Computed values

SrMg2P2O8 in R3m was studied in r2SCAN+rVV10, where its calculated Eg equals 4.42 eV.
Within PBEsol, monoclinic Pb5SO8 in P21/c (-1% biaxial strain in the (001) plane) is found to have a calculated Eg of 2.33 eV.
WInO4 in Cmmm (-1% uniaxial strain along [010]) was studied in HSE06, where its calculated Eg equals 0.00 eV.
tetragonal Y2Cu4Sb5 in I4/mmm was studied in HSE06, where its calculated Eg equals 0.00 eV.
rhombohedral Hg3Ga2O6 in R-3c was studied in optB88-vdW, where its calculated Eg equals 1.80 eV.
trigonal ordered Cd0.75Zn0.25S0.75Te0.25 in P3m1 (at 3 GPa) was studied in PBEsol, where its calculated Eg equals 0.00 eV.
PbFBr in Cmcm was studied in vdW-DF-cx, where its calculated Eg equals 2.93 eV.
Within PBEsol, tetragonal Mn2AlAu in P4/mmm (on the lattice of Mn2AlZn) is found to have a calculated Eg of 0.00 eV.
trigonal ordered Ga2.5Al0.5BN4 in P3m1 (at 12 GPa) was studied in mBJ, where its calculated Eg equals 3.84 eV.
trigonal Co3NiAl4 in P3m1 was studied in v2-sregTM, where its calculated Eg equals 0.00 eV.
orthorhombic TiWAs2 in Pmc21 was studied in PBEsol+DMFT, where its calculated Eg equals 0.00 eV.
monoclinic PdTa2Te5Se in Cm was studied in HSE06, where its calculated Eg equals 0.00 eV.